Computed values

BiHgSrNa in F-43m, ε_biax = -1.5% in the (001) plane by HSE06 (remark: doubtful: two programs disagree under PBEsol) => orientationally averaged effective hole mass (harmonic average) 0.241 m₀
Ag3Rb2CsAs2 in R-3m, ε_biax = -3% in the (0001) plane by r2SCAN => orientationally averaged effective hole mass (harmonic average) 0.544 m₀, ΔE vs. the undeformed cell 7.023 meV atom⁻¹, mean in-plane stress (negative in compression) -1.262 GPa
MgZn6Te7 in R3m, +2.25% biaxial strain in the (11-20) plane, other dimensions held by PBEsol => orientationally averaged effective hole mass (harmonic average) 0.197 m₀, ΔE vs. the undeformed cell 9.297 meV atom⁻¹, mean in-plane stress (negative in compression) 2.308 GPa
Tl2Li2SeTe in P4mm by r2SCAN (remark: doubtful: two programs disagree under PBEsol) => orientationally averaged effective hole mass (harmonic average) 0.767 m₀
C7H9NO2S in P1, at 1 GPa by rev-vdW-DF2 (remark: doubtful) => orientationally averaged effective hole mass (harmonic average) 2.880 m₀
Mg5CaSe6 in C2/m, +1.6% (100) biaxial strain, out-of-plane dimension fixed by WC => orientationally averaged effective hole mass (harmonic average) 0.367 m₀, ΔE vs. the undeformed cell 4.992 meV atom⁻¹, mean in-plane stress (negative in compression) 2.261 GPa
CdRb2GeSe4 in I-4 by r2SCAN => orientationally averaged effective hole mass (harmonic average) 0.806 m₀
CO2 (carbon dioxide) in P4_2/mnm, at p = 2 GPa by revTPSS (remark: doubtful) => orientationally averaged effective hole mass (harmonic average) 2.680 m₀